Computed values

Q: What does r2SCAN meta-GGA give for substitutional W on the Si site (WSi) in CaF2-type CoSi2 (1 in 16)?
A: The length of lattice vector a is 5.353 angstrom, the average bond length at the dopant site (4 nearest neighbors) is 2.315 angstrom and the lattice volume change on a per-atom basis is 2.144 %.

Task: estimate the HISS+SOC result for a (110)-oriented surface of Sr2SbBr (I4_1/amd) (9.2 Å film).
Answer: ionization energy 3.92 eV

Task: estimate the BEEF-vdW result for neutral antisite S on the Se sublattice (SSe) (site 3 of 3) in Pt3TeS2Se3 (Cm) (27-atom cell, from the pure elements) (remark: doubtful: it includes the strain energy of another functional's geometry).
Answer: E_form -0.13 eV

Task: estimate the rev-vdW-DF2 result for a (100)-oriented surface of YPdAs (Pnma) (3.5 Å film).
Answer: calculated bandgap 0.00 eV

Q: What does PET-OMat-S (machine-learned potential) give for the (010) surface of VPd5 (Cmmm) (22.8 Å film)?
A: The specific surface energy is 1.42 J/m2.

Task: estimate the r2SCAN meta-GGA result for substitutional P on the N site (PN) in CrNbCN (P4/mmm) (1 in 8).
Answer: DOS within ~0.4 eV of E_F 0.354 states/eV per atom, total spin moment per cell 0.000 Bohr magnetons and largest local magnetic moment (spin contribution) 2.643 Bohr magnetons

Q: What does revTPSS give for a neutral Sb vacancy defect (VSb) in Ag6SnSb (P4/mmm) (32-atom cell)?
A: The DOS within ~0.4 eV of E_F is 0.302 states/eV per atom.

Task: estimate the r2SCAN meta-GGA result for a (001)-oriented surface of tetragonal CsAgCl2 (9.7 Å film).
Answer: calculated bandgap 3.00 eV
Experimentally, CsAgCl2 (Cmcm) has an optical gap of 4.38 eV (powder, indirect, microcrystals grown with NaCl additive (Na/Ag = 0.5), Tauc plot).

Task: estimate the r2SCAN meta-GGA result for substitutional In on the Sb site (InSb) in Ba6PtSb2 (P31m) (1 in 6).
Answer: length of lattice vector a 9.122 angstrom, c-axis lattice parameter 5.011 angstrom, average bond length at the dopant site (9 nearest neighbors) 3.652 angstrom and lattice volume change on a per-atom basis 0.466 %

Q: What does DFT (PBEsol) give for Ag2Te3S (Cc)?
A: The ΔE_f is 0.01 eV per atom.

Task: estimate the DFT (PBEsol) result for a (10-10)-oriented surface of Mn5Ni (P-62m) (7.4 Å film) (remark: doubtful).
Answer: DOS within ~0.2 eV of E_F 0.982 states/eV per atom, spin polarization ratio near the Fermi energy 14.99 % and largest local magnetic moment (spin contribution) 3.461 Bohr magnetons

Task: estimate the DFT (PBEsol) result for a (110)-oriented surface of WAlO4 (C2/m) (14.5 Å film).
Answer: ionization energy 5.42 eV

Task: estimate the HSE06 hybrid DFT result for neutral antisite Ni on the Co sublattice (NiCo) in CoNiCuSi (F-43m) (32-atom cell, from the pure elements) (remark: doubtful: it includes the strain energy of another functional's geometry).
Answer: E_form -0.27 eV

Task: estimate the DFT (PBEsol) result for a (100)-oriented surface of BaZnTiSe4 (P4/nbm) (12.2 Å film).
Answer: specific surface energy 0.23 J/m2

Q: What does DFT (PBEsol) give for the (010) surface of CuCdGaS3 (Cm) (3.8 Å film)?
A: The specific surface energy is 0.37 J/m2.

Q: What does HSE12s give for Ag4Al3 (R3m) (remark: doubtful)?
A: The DOS within ~0.4 eV of E_F is 0.216 states/eV per atom.

Q: What does r2SCAN meta-GGA give for substitutional Bi on the Te site (BiTe) in Cu2ZnSiS2Te2 (Fmm2) (1 in 8)?
A: The length of lattice vector a is 7.735 angstrom, the unit-cell parameter b is 8.091 angstrom, the c-axis lattice parameter is 11.30 angstrom, the average bond length at the dopant site (4 nearest neighbors) is 2.616 angstrom and the lattice volume change on a per-atom basis is 0.356 %.

Q: What does HSE06 hybrid DFT give for ordered Sn0.5Ge0.4Si0.1 (Cm)?
A: The DOS within ~0.4 eV of E_F is 0.019 states/eV per atom.

Task: estimate the DFT (PBEsol) result for a neutral native Ca interstitial (Ca(i)) in Ca4RhAg3 (R-3m) (32-atom cell, from the pure elements) (remark: doubtful).
Answer: E_form 2.29 eV

Q: What does PET-OMat-S (machine-learned potential) give for In6AlGaAs6P2 (I4/mmm)?
A: The ΔE_f is -0.02 eV per atom.

Q: What does AM05 give for substitutional Ca on the Li site (CaLi) in LiNbO3-type LiTaO3 (1 in 8) (remark: doubtful)?
A: The total spin moment per cell is 0.010 Bohr magnetons and the largest local magnetic moment (spin contribution) is 0.002 Bohr magnetons.

Task: estimate the r2SCAN meta-GGA result for a neutral Fe vacancy (site 2 of 3) in Hf6Fe5Ni (Immm) (24-atom cell, from the pure elements).
Answer: E_form 0.69 eV

Q: What does rVV10 give for P substituting for Te (4-fold site) in PdTe4 (Pmna) (1 in 32)?
A: The DOS within ~0.4 eV of E_F is 0.550 states/eV per atom.

Q: What does DFT (PBEsol) give for a (010) film of Ti2Al (about 9 Å thick, with In for the outermost Al)?
A: The DOS within ~0.2 eV of E_F is 1.237 states/eV per atom, the spin polarization ratio near the Fermi energy is 1.58 % and the largest local magnetic moment (spin contribution) is 0.252 Bohr magnetons.